Crystal	Space group	Theory	Alloy formation enthalpy from the P2/c parent compounds GaTaO4 and GaNbO4 [meV atom⁻¹]
ordered GaTa0.75Nb0.25O4	C2	DFT-PBEsol	-0.148